At the r2SCAN meta-GGA level, orthorhombic Ag5In6Sr3 [Pmmn] shows an electrons per atom (filled shells, Ag 4d) of 9.8, a band centre from the Fermi level (filled shells, Ag 4d) of -5.12 eV, an electrons per atom (filled shells, In 5s) of 1.4, a band centre from the Fermi level (filled shells, In 5s) of -5.52 eV, an electrons per atom (filled shells, In 5p) of 2.5 and a band centre from the Fermi level (filled shells, In 5p) of -2.43 eV.
At the r2SCAN meta-GGA level, monoclinic FePd3Pt2 [P21/m] shows a magnetic moment of 0.83 μB per atom.
According to r2SCAN meta-GGA, orthorhombic SiTi5 [Cmmm] has a field gradient Vzz (Si) of -0.62 ×10²¹ V/m² and a field gradient's asymmetry (Si) of 0.32.
At the r²SCAN+rVV10 level, MnNbTe5 [Cmcm] shows a mean Bader basin volume (Mn) of 12.3 Å³, a mean Bader basin volume (Nb) of 14.8 Å³ and a mean Bader basin volume (Te) of 33.6 Å³.